r2SCAN+rVV10 run on cubic Ca(100)/hexagonal WS2(0001) stack finished: shortest interatomic distance across the interface = 2.78 Å, interface dipole (ID) = -1.62 eV
r2SCAN+rVV10 with HSE06 band edges run on hexagonal Mg(0001) on tetragonal Ba2OTe(001) (remark: this method failed a lab check: a barrier's change between two metals on one substrate) finished: electron barrier height = 0.803 eV, hole barrier height = 1.61 eV
r²SCAN run on HoPd5Al2 in I4/mmm finished: formation enthalpy = -0.99 eV atom⁻¹
r2SCAN+rVV10 with HSE06 band edges run on trigonal SiO2(10-10)/cubic AlP(110) heterojunction finished: VBO (SiO2 relative to AlP) = -2.73 eV, CBO (SiO2 relative to AlP) = 2.87 eV
r2SCAN+rVV10 with HSE06 band edges run on cubic Nb(110) on cubic C(100), lattice match 3 (remark: this method failed a lab check: a barrier's change between two metals on one substrate) finished: electron barrier height = 4.10 eV, hole barrier height = 1.21 eV
r2SCAN+rVV10 run on rhombohedral CaSnO3(01-12)/tetragonal CuGaSe2(101) stack finished: work of separation (WoS) = 0.737 J/m^2, shortest interatomic distance across the interface = 1.90 Å, interface dipole (ID) = -1.51 eV
r2SCAN+rVV10 with HSE06 band edges run on GaSe/ZnPS3 heterobilayer (remark: this method failed a lab check: barrier for holes) finished: VBO (ZnPS3 relative to GaSe) = -0.443 eV
r2SCAN+rVV10 with HSE06 band edges run on hexagonal BaAl2O4(0001)/tetragonal HgCdTe2(100) [zincblende (110)] heterojunction finished: VBO (BaAl2O4 relative to HgCdTe2) = -2.80 eV, CBO (BaAl2O4 relative to HgCdTe2) = 2.41 eV
r2SCAN+rVV10 run on rhombohedral KNdTe2(10-11)/rhombohedral InSe(0001) stack, lattice match 2 finished: work of separation (WoS) = 0.200 J/m^2, shortest interatomic distance across the interface = 3.29 Å, interface dipole (ID) = -0.458 eV
r2SCAN with HSE06 band edges run on Ti on InAs(001) (remark: this method failed a lab check: a barrier's change between two contacts on one III–V crystal; this method failed a lab check: a barrier's change between two nitrides or other such compounds on Si or Ge) finished: electron barrier height = -0.424 eV, hole barrier height = 0.674 eV
r2SCAN+rVV10 run on tetragonal NbPd3(001)/orthorhombic CoB(210) stack finished: work of separation (WoS) = 4.98 J/m^2, shortest interatomic distance across the interface = 2.07 Å, V_CPD = -0.582 eV
r2SCAN+rVV10 run on tetragonal Sr3SiO5(110)/orthorhombic Si2N2O(110) stack finished: work of separation (WoS) = 1.87 J/m^2, shortest interatomic distance across the interface = 1.60 Å, interface dipole (ID) = -2.75 eV
r2SCAN+rVV10 with HSE06 band edges run on Al3Sc(111) on LaOCl(001) (matlockite structure) finished: electron barrier height = 1.62 eV
r2SCAN+rVV10 with HSE06 band edges run on R-3m GaGeTe(0001) on P63/mmc Mg3BN3(10-10) finished: VBO (GaGeTe relative to Mg3BN3) = 0.503 eV, CBO (GaGeTe relative to Mg3BN3) = -1.27 eV
r2SCAN+rVV10 run on cubic SrO(100)/cubic Gd2O3(110) stack finished: work of separation (WoS) = 0.759 J/m^2, shortest interatomic distance across the interface = 2.32 Å, interface dipole (ID) = -0.489 eV
r2SCAN+rVV10 run on Fd-3m La2Zr2O7(110) on P2/c InNbO4(110) finished: work of separation (WoS) = 1.58 J/m^2, shortest interatomic distance across the interface = 2.09 Å, interface dipole (ID) = -1.14 eV
r2SCAN+rVV10 run on tetragonal CoSn2(101)/cubic Mo3Si(110) stack finished: work of separation (WoS) = 3.58 J/m^2, shortest interatomic distance across the interface = 2.42 Å, V_CPD = 0.506 eV
r2SCAN+rVV10 run on tetragonal CuGaSe2(110)/cubic Ge(110) stack finished: work of separation (WoS) = 1.60 J/m^2, shortest interatomic distance across the interface = 2.32 Å, interface dipole (ID) = -0.0122 eV
r2SCAN+rVV10 with HSE06 band edges run on Ni(111) on SrHfO3(001) (orthorhombic perovskite structure) finished: electron barrier height = 2.28 eV
r2SCAN+rVV10 with HSE06 band edges run on cubic PdAs2(100) on tetragonal Ag2ZnSnS4(001) (remark: this method failed a lab check: a barrier's change between two metals on one substrate) finished: electron barrier height = 0.854 eV, hole barrier height = 0.471 eV
r²SCAN run on Hf3SiO8 in P-43m finished: incompressibility = 253 GPa
r²SCAN run on Sc6Os7Al16 in Fm-3m finished: theoretical density = 7.18 g cm⁻³, energy above the convex hull of competing phases = 3 meV per atom, cohesive energy = 5.43 eV atom⁻¹, DOS(EF) = 0.44 per eV per atom
r2SCAN+rVV10 run on W(111) (Im-3m)/rhombohedral Te4O9(0001) stack (remark: this method failed a lab check: work of separation) finished: work of separation (WoS) = 3.62 J/m^2
r2SCAN+rVV10 run on Pm-3m PrB6(111) on R-3m Bi2Te3(0001) finished: shortest interatomic distance across the interface = 2.93 Å, interface dipole (ID) = -0.177 eV